First-principles data

formula & system & functional & remark & result \\
\hline
amorphous SiO2 with 4.1 Si-CH3 per nm² & C atom (in a molecule with no bond to the surface; bonded to 2 H, O and C; one of 3 alike) of intact adsorbed (3-aminopropyl)triethoxysilane, coverage 0.69 per nm² & PBEsol ΔSCF on r2SCAN+rVV10 geometries & not checked against measurements; one small patch, and a learned potential made the glass & core-level C 1s binding-energy shift (relative to C bonded to 2 H, O and C in gaseous APTES) -0.35 eV \\
chlorinated α-Al2O3(0001), with 5.1 terminal Cl and 5.1 bridging OH per nm² & C atom (in C4H12NSi; bonded to 3 H and C; one of 2 alike) of the adsorbed product of the step O-H* + SiH2(NEt2)2 → O-SiH2(NEt2)* + HNEt2, coverage 0.73 per nm² & r2SCAN ΔSCF on r2SCAN+rVV10 geometries & not checked against measurements; the product may have lower forms & core-level C 1s binding-energy shift relative to C bonded to 3 H and C in gaseous SiH2(NEt2)2 0.40 eV; initial-state part of the C 1s shift (relative to C bonded to 3 H and C in gaseous SiH2(NEt2)2) 1.20 eV; final-state (screening) part of the C 1s shift (relative to C bonded to 3 H and C in gaseous SiH2(NEt2)2) -0.80 eV \\